Simulation summary

TASK predicts that Tl3SbSe3 (R3m, #160) has an electron effective mass of 0.36 electron masses.